Within transition-state theory on ωB97M-V//r²SCAN+rVV10, the reaction Ru(PhEt)(Et-chd) → Ru(PhEt)* + Et-chd (with further changes of bonds; Ru(PhEt)(Et-chd) = (1-ethyl-1,4-cyclohexadiene)(ethylbenzene)ruthenium) on amorphous SiO2 with 4.1 OH per nm² (1.45 nm² cell, gas at 10 Pa) (remark: r2SCAN+rVV10 missed its lab check on sticking probabilities; a higher saddle may lie on the way; a lower path may exist; one patch of a glass that a learned potential made; other bonds change too; the adsorbed and transition states count from slightly different forms of the surface; the adsorbed product is no minimum; the products lie above the transition state; the slab has a lower form) is found to have a lg(r_net / s⁻¹) per site, competing pathways excluded, T = 150 °C of -6.9, a lg(r_net / s⁻¹) per site, competing pathways excluded, T = 250 °C of -5.7, a lg(r_net / s⁻¹) per site, competing pathways excluded, T = 350 °C of -5.1 and a lg(r_net / s⁻¹) per site, competing pathways excluded, T = 450 °C of -4.7.

The reaction [C5HF6O2]* + Ru(EtCp)2 → EtCp* + [C5HF6O2]Ru(EtCp) (Ru(EtCp)2 = bis(ethylcyclopentadienyl)ruthenium) at a full inhibitor layer of hexafluoroacetylacetone (enol) (bound by Hhfac + NH2* → C5HO2F6* + NH3; 1.7 per nm²) on a-Si3N4 surface bearing 4.3 NH2 groups and 4.3 NH groups per nm² (in-plane cell area 1.16 nm², pressure of the gas 10 Pa) was studied in transition-state theory on optB88-vdW//r²SCAN+rVV10 (remark: not checked against measurements; from a constrained structure, not a true saddle; its edge-sharing tetrahedra may be unusually reactive; one patch of a glass that a learned potential made; the final products' energy is unknown; the slab has a lower form; with estimated vibrations), where its lg(r_net / s⁻¹) per site, competing pathways excluded, T = 150 °C equals -50.3, its lg(r_net / s⁻¹) per site, competing pathways excluded, T = 250 °C equals -41.0 and its lg(r_net / s⁻¹) per site, competing pathways excluded, T = 350 °C equals -34.6.

The reaction CoCp(CO)2 → Co(C5H5)(CO)* + CO* (CoCp(CO)2 = dicarbonyl(cyclopentadienyl)cobalt) at a full inhibitor layer of butanethiol (bound by BuSH → C4H9S* + ½ H2; 5.7 per nm²), less one molecule per cell, on bare (0001) face of ruthenium (in-plane cell area 1.57 nm², pressure of the gas 10 Pa) was studied in transition-state theory on rev-vdW-DF2//r²SCAN+rVV10 (remark: not checked against measurements; from a constrained structure, not a true saddle; its electronic state is in doubt; the inhibitors move aside, over an unknown barrier; the top may be a constrained point on the way into the layer; with estimated vibrations), where its lg(r_net / s⁻¹) per site, competing pathways excluded, T = 150 °C equals -13.8, its lg(r_net / s⁻¹) per site, competing pathways excluded, T = 250 °C equals -11.4 and its lg(r_net / s⁻¹) per site, competing pathways excluded, T = 350 °C equals -9.7.

Within transition-state theory on rev-vdW-DF2//r²SCAN+rVV10, the reaction O-[C3H9Si]* + Ru(EtCp)2 → O-Ru(EtCp)* + [C3H9Si]EtCp (Ru(EtCp)2 = bis(ethylcyclopentadienyl)ruthenium) at a full inhibitor layer of (dimethylamino)trimethylsilane (bound by SiMe3(NMe2) + H* → SiC3H9* + C2H7N; 2.7 per nm²), less one molecule per cell, on amorphous Al2O3 with 7.2 OH per nm² (1.11 nm² cell, gas at 10 Pa) (remark: not checked against measurements; one patch of a glass that a learned potential made; the slab has a lower form; with estimated vibrations) is found to have a lg(r_net / s⁻¹) per site, competing pathways excluded, T = 150 °C of -36.0, a lg(r_net / s⁻¹) per site, competing pathways excluded, T = 250 °C of -29.3 and a lg(r_net / s⁻¹) per site, competing pathways excluded, T = 350 °C of -24.9.

The reaction Hf(MeCp)2Me(OMe) → C14H19HfO* + H* (by C-H scission; Hf(MeCp)2Me(OMe) = methoxo(methyl)bis(methylcyclopentadienyl)hafnium) at a full inhibitor layer of butanal (bound by butanal → C4H7O* + ½ H2; 4.0 per nm²) on bare (110) face of tungsten (in-plane cell area 1.48 nm², pressure of the gas 10 Pa) was studied in transition-state theory on optB88-vdW//r²SCAN+rVV10 (remark: not checked against measurements; a product has no bond to the surface, and might desorb; assumes that the H is carried off; with estimated vibrations), where its lg(r_net / s⁻¹) per site, competing pathways excluded, T = 150 °C equals -14.9, its lg(r_net / s⁻¹) per site, competing pathways excluded, T = 250 °C equals -12.9 and its lg(r_net / s⁻¹) per site, competing pathways excluded, T = 350 °C equals -11.5.

Within transition-state theory on rev-vdW-DF2//r²SCAN+rVV10, the reaction O-H* + HfI4 → O-HfI3* + HI at a full inhibitor layer of butylphosphonic acid (bound by BuPO3H2 + OH* → PC4H10O3* + H2O; 3.3 per nm²), less one molecule per cell, on a-HfO2 (6.7 OH/nm²) (in-plane cell area 1.19 nm², pressure of the gas 10 Pa) (remark: not checked against measurements; from a constrained structure, not a true saddle; one patch of a glass that a learned potential made; the products lie above the transition state; with estimated vibrations) is found to have a lg(r_net / s⁻¹) per site, competing pathways excluded, T = 150 °C of 1.8, a lg(r_net / s⁻¹) per site, competing pathways excluded, T = 250 °C of 1.8 and a lg(r_net / s⁻¹) per site, competing pathways excluded, T = 350 °C of 1.2.